{"compound": "2H-tungsten diselenide", "space_group": "P6_3/mmc", "system": "O_{Se}-H_{i} complex, 2H polytype, at the measured lattice, charge -1, atom: Se with 3 W at 2.52 Å, 3.3 Å from the defect", "method": "DFT-r2SCAN", "Se Bader charge q (ground state) [e]": -0.53, "Bader charge difference Δq of Se (defective minus pristine crystal) [e]": 0.02}